Relaxed structures from a DFT study of Y on Zr's site next to Y on Zr's site in ZrSiO4 (I41/amd)

They can include metastable forms, forms that only their symmetry keeps from distorting, and reference structures, such as a clean host or a free molecule. Many lattices were held, and may come from another functional. Learned potentials proposed many of the starting structures, and made any amorphous part.

A supercell with the defect (120 O, 30 Si, 2 Y and 28 Zr atoms, charge -1, net moment 1 μB), relaxed in HSE06:
180
Lattice="-9.9342 3.3114 -8.982 3.3114 9.9342 8.982 9.9342 -3.3114 -8.982" pbc="T T T"
O 0.017 0.544 -16.827
Si 0.007 1.711 -15.72
O -1.214 1.67 -14.642
O 1.213 1.693 -14.625
Zr -3.3 1.648 -14.22
O 3.339 -0.391 -13.695
O -0.011 3.76 -13.143
Zr 0.009 1.657 -12.724
O -4.526 1.664 -12.296
O -2.087 1.653 -12.319
O 2.095 1.676 -12.295
O 2.087 4.948 -11.653
Zr 6.631 -1.664 -11.22
Si -3.292 1.658 -11.231
Si 3.319 1.66 -11.228
Zr 0.001 4.97 -11.23
O 0.008 0.445 -10.802
O -6.57 2.892 -10.836
O 0.002 2.878 -10.809
O 3.32 0.435 -10.158
O -3.271 2.881 -10.162
O 3.313 7.019 -10.235
O 3.319 2.87 -10.144
Si 6.629 1.637 -9.731
Si 0.02 1.662 -9.731
Zr -3.309 4.967 -9.733
Zr 3.31 4.968 -9.73
O 5.405 -1.665 -9.297
O 7.836 -1.659 -9.314
O 5.415 4.925 -9.339
O -5.402 4.991 -9.319
O -1.219 4.974 -9.31
O 1.21 4.964 -9.315
O 5.413 1.633 -8.658
O 1.239 1.654 -8.658
O -1.188 1.662 -8.648
O 1.07 8.277 -8.623
Si 6.625 -1.665 -8.229
Zr 3.33 1.64 -8.243
Zr -3.256 1.658 -8.214
Si -6.623 5.022 -8.242
Si -0.002 4.968 -8.233
Y 3.203 8.28 -8.207
O 3.319 -0.448 -7.821
O 3.317 3.68 -7.791
O -3.292 3.754 -7.822
O 3.32 6.082 -7.847
O -3.327 6.181 -7.81
O 6.634 -0.447 -7.152
O 0.012 3.749 -7.159
O 6.622 3.693 -7.171
O -6.654 3.827 -7.164
O 6.584 6.11 -7.165
O -6.623 6.243 -7.174
O -0.022 6.176 -7.146
Zr 6.631 1.64 -6.73
Zr 0.042 1.66 -6.735
Si 3.313 4.916 -6.738
Si -3.314 4.962 -6.737
Zr -0.039 8.274 -6.73
O 2.114 1.64 -6.315
O 4.546 1.632 -6.312
O -4.401 1.653 -6.337
O -2.003 1.656 -6.289
O 8.713 1.673 -6.31
O -4.551 8.275 -6.31
O -2.123 8.27 -6.321
O 4.464 8.284 -6.272
O 1.97 8.281 -6.196
O -4.53 4.959 -5.66
O -2.098 4.955 -5.658
O 2.093 4.956 -5.657
O 8.714 4.975 -5.658
O 4.52 4.939 -5.646
Si -3.237 1.652 -5.232
Si 3.329 1.651 -5.24
Si 9.931 1.666 -5.236
Zr -6.628 4.961 -5.24
Zr -0.001 4.969 -5.238
Zr 6.612 4.974 -5.239
Si -3.33 8.269 -5.241
Si 3.264 8.285 -5.219
O 0.029 0.438 -4.811
O 6.631 0.432 -4.814
O 0.029 2.877 -4.82
O 6.622 2.87 -4.821
O -6.632 7.063 -4.826
O -0.056 7.051 -4.802
O -0.057 9.505 -4.799
O 6.647 7.015 -4.714
O 3.318 0.435 -4.167
O -3.282 2.867 -4.151
O 3.322 2.87 -4.164
O 9.938 2.88 -4.158
O -3.315 7.051 -4.163
O -3.323 9.489 -4.171
O 3.29 7.067 -4.13
O 3.289 9.503 -4.128
Si 0.016 1.661 -3.741
Si 6.627 1.657 -3.743
Zr -3.313 4.95 -3.745
Zr 3.308 4.984 -3.746
Zr 9.929 4.968 -3.74
Si -6.627 8.274 -3.743
Si -0.02 8.277 -3.738
Si 6.631 8.279 -3.705
O 5.391 4.948 -3.323
O 7.836 4.936 -3.313
O -5.394 4.994 -3.316
O -1.221 4.955 -3.324
O 1.214 4.976 -3.325
O -1.207 1.675 -2.671
O 1.238 1.675 -2.673
O 5.408 1.652 -2.669
O 7.842 1.663 -2.664
O -5.4 8.258 -2.68
O -1.23 8.276 -2.652
O 1.203 8.276 -2.666
O 5.405 8.282 -2.634
O 7.851 8.274 -2.626
Zr 3.317 1.691 -2.255
Zr -3.316 8.24 -2.253
Si -0.003 4.969 -2.247
Si 6.608 4.958 -2.248
Zr 3.308 8.287 -2.242
O -3.253 10.351 -1.857
O -3.313 3.737 -1.828
O 9.906 3.748 -1.832
O 3.304 3.769 -1.831
O -3.297 6.164 -1.829
O 3.304 6.197 -1.824
O 9.897 6.178 -1.832
O 6.588 3.741 -1.17
O 0.003 3.756 -1.169
O -0.008 6.191 -1.175
O 6.594 6.18 -1.177
O 0.035 10.37 -1.18
Si 9.845 4.962 -0.752
Zr -0.002 8.284 -0.752
Si -3.121 11.588 -0.848
Zr 0.007 1.657 -0.748
Si 3.295 4.985 -0.75
Zr 6.623 8.27 -0.748
O 2.107 1.697 -0.355
O -2.094 8.255 -0.331
O 2.093 8.283 -0.329
O 4.527 8.284 -0.319
O -4.478 11.587 0.138
O -2.089 4.952 0.325
O 2.079 4.992 0.324
O 4.508 4.985 0.328
O 8.614 4.961 0.3
O -1.984 11.59 0.255
Zr -0.004 4.986 0.744
Zr 6.582 4.96 0.747
Si -3.316 8.224 0.742
Si 3.308 8.287 0.75
O 0.005 2.945 1.19
O -0.009 7.071 1.167
O 6.614 7.052 1.165
O 0.018 9.496 1.161
O 3.302 7.073 1.831
O 9.919 7.062 1.84
O 3.315 9.501 1.829
Si -0.004 8.287 2.245
Si 6.625 8.271 2.234
Zr 3.294 4.983 2.254
Y -3.284 11.591 2.305
O 1.214 4.993 2.672
O 1.214 8.283 3.319
O 5.408 8.275 3.309
O 7.837 8.277 3.319
Zr 3.304 8.284 3.742
O 3.308 6.188 4.168
O 0.04 10.371 4.832
Zr 6.623 8.275 5.189
O 2.099 8.282 5.637
O 4.548 8.275 5.637
Si 3.323 8.278 6.716
O 3.32 9.537 7.731
